1. CrMoO6 (P21/m): rev-vdW-DF2 shortest distance from Mo to its first shell of neighbours 1.685 Å, longest distance from Mo to its first shell of neighbours 1.920 Å